Simulation summary

When a nearest-neighbor Sb(Si)–V(Si) pair in diamond cubic silicon (in its lowest form at each charge) is calculated with r2SCAN (remark: the spin is unsure), the transition level above valence band (+1/0) is 0.04 eV, the pressure coefficient of the transition level's height above the valence band (+1/0) is -14 meV/GPa and the pressure coefficient of the transition level's depth below the conduction band (+1/0) is -3 meV/GPa.

We ran HSE06 on Tc(Al) in alpha-alumina (No. 167) (in its lowest form at each charge) (remark: not checked against measurements) and found that its transition level above valence band (0/-1) is 5.47 eV, its pressure coefficient of the transition level's height above the valence band (0/-1) is 11 meV/GPa and its pressure coefficient of the transition level's depth below the conduction band (0/-1) is 40 meV/GPa.

We ran HSE06 on a nearest-neighbor Sc(Hf)–V(O) pair in HfZrO₄ (HZO) (No. 7) (an ordered alloy, in its lowest form at each charge) (remark: its two charges lie on unlike sites or axes; not checked against measurements) and found that its transition level above valence band (0/-1) is 4.27 eV, its pressure coefficient of the transition level's height above the valence band (0/-1) is -5 meV/GPa and its pressure coefficient of the transition level's depth below the conduction band (0/-1) is 16 meV/GPa.

When Bᵢ in c-boron nitride (net spin 0 μB at charge +3 and 1 μB at charge +2) is calculated with HISS (remark: one charge is never the lowest (negative U); this method missed its lab check), the transition level above valence band (+3/+2) is 3.58 eV and the transition level below conduction band (+3/+2) is 3.07 eV.

When Sb(Zn) in cubic Zn₄SeS₃ (No. 215) (an ordered alloy) is calculated with HSE06 (remark: the host's gap may be too narrow), the transition level above valence band (+1/0) is 2.12 eV, the transition level below conduction band (+1/0) is 0.91 eV, the transition level above valence band (0/-1) is 2.69 eV and the transition level below conduction band (0/-1) is 0.34 eV.

When As(Ga) in 3C-gallium phosphide (net spin 0 μB at charge 0 and 1 μB at charge -1) is calculated with HISS (remark: this method missed its lab check), the transition level above valence band (0/-1) is 2.37 eV and the transition level below conduction band (0/-1) is 0.17 eV.

When C(Bi) in rhombohedral bismuth telluride (No. 166) is calculated with HSE06 (remark: spin-orbit coupling matters here, and is left out; a charge may not be stable; this method missed its lab check), the transition level above valence band (+3/+1) is 0.06 eV, the transition level above valence band (0/-1) is 0.75 eV and the transition level below conduction band (0/-1) is 0.11 eV.

We ran HSE06 on Pᵢ in orthorhombic yttrium fluoride (No. 62) (remark: a lower state may be missing; an unsure finite-size correction; the host's gap may be too narrow; this method missed its lab check) and found that its transition level above valence band (+5/+3) is 3.78 eV and its transition level below conduction band (+5/+3) is 6.45 eV.

When interstitial O in a non-crystalline In-Ga-Zn mixed oxide (In:Ga:Zn = 2:1:3 by moles of metal) (at a site where it rests at charge 0 as a peroxide ion, with O bonded to Zn at 1.95 Å, Zn at 2.13 Å, In at 2.24 Å, and O bonded to Zn at 2.02 Å, Ga at 2.16 Å, Zn at 2.47 Å) is calculated with HSE06 (remark: a learned potential made the glass; not checked against measurements, and a related check on crystals missed; one site in one model), the transition level above valence band (0/-2) is 1.39 eV.

We ran HSE06 on Pdᵢ in wurtzite beryllium oxide (remark: a lower state may be missing; less sure for a partly filled d or f shell; the host's gap may be too narrow; this method missed its lab check) and found that its transition level above valence band (+1/0) is 4.05 eV, its transition level below conduction band (+1/0) is 5.51 eV, its transition level above valence band (0/-2) is 7.37 eV, its transition level below conduction band (0/-2) is 2.19 eV, its transition level above valence band (-2/-4) is 9.01 eV and its transition level below conduction band (-2/-4) is 0.55 eV.

When Re(Sc) in cubic scandium oxide (No. 206) (on the 8a site with 6 O neighbours at a mean 2.12 Å) is calculated with DD-RSH-CAM (remark: spin-orbit coupling matters here, and is left out; less sure for a partly filled d or f shell; the host's gap may be too wide), the transition level above valence band (+1/0) is 5.31 eV, the transition level below conduction band (+1/0) is 1.97 eV, the transition level above valence band (0/-1) is 6.23 eV, the transition level below conduction band (0/-1) is 1.05 eV, the transition level above valence band (-1/-2) is 6.50 eV and the transition level below conduction band (-1/-2) is 0.77 eV.

When free-standing 2H-MoS₂ monolayer with an adsorbed Nb atom is calculated with rev-vdW-DF2 (remark: such values missed their lab check), the transition level above valence band (+2/+1) is -0.38 eV, the transition level below conduction band (+2/+1) is 2.10 eV and the transition level relative to the vacuum level (+2/+1) is -6.54 eV.

When K on Pb's site in rock-salt PbSe (Fm-3m) is calculated with r²SCAN+rVV10 with HSE06 band edges + a hydrogenic model with r²SCAN's band mass (remark: spin-orbit coupling matters here, and is left out; this method missed its lab check), the transition level above valence band (0/-1) is 0.00 eV and the transition level below conduction band (0/-1) is 0.72 eV.

We ran HISS on a nearest-neighbor Mg(Zn)–V(O) pair in zincite (zinc oxide) (net spin 0 μB at charge +2 and 1 μB at charge +1) (remark: one charge is never the lowest (negative U); the pair isn't bound at some charges; this method missed its lab check) and found that its transition level above valence band (+2/+1) is 2.69 eV and its transition level below conduction band (+2/+1) is 0.78 eV.

We ran r2SCAN on a nearest-neighbor B(Mg)–Na(Mg) pair in periclase (magnesium oxide) (in its lowest form at each charge) (remark: not checked against measurements) and found that its transition level above valence band (0/-1) is 5.38 eV, its pressure coefficient of the transition level's height above the valence band (0/-1) is 3 meV/GPa and its pressure coefficient of the transition level's depth below the conduction band (0/-1) is 58 meV/GPa.

When a nearest-neighbor Lu(Hf)–Ta(Hf) pair in monoclinic hafnium oxide (No. 14) (in its lowest form at each charge) is calculated with HSE06 (remark: its two charges lie on unlike sites or axes; not checked against measurements), the transition level above valence band (0/-1) is 4.79 eV, the pressure coefficient of the transition level's height above the valence band (0/-1) is 13 meV/GPa and the pressure coefficient of the transition level's depth below the conduction band (0/-1) is -13 meV/GPa.